First-principles data

low-density amorphous InGaZnO4 (4.75 g/cm³), O atom (neighbours Ga at 1.79 Å (which has 4 O), Zn at 1.90 Å (4 O), Zn at 1.92 Å (4 O)), defect-free quenched configuration #4, spectral broadening 1 eV, measured ZnO peak used as the energy calibration standard by r2SCAN with half a core hole (remark: not checked against measurements; a learned potential made the glass) → peak cross-section of the O K-edge absorption (1st of 3 peaks) 1.08 Mb, peak cross-section of the O K-edge absorption (2nd of 3 peaks) 0.89 Mb, peak cross-section of the O K-edge absorption (3rd of 3 peaks) 0.44 Mb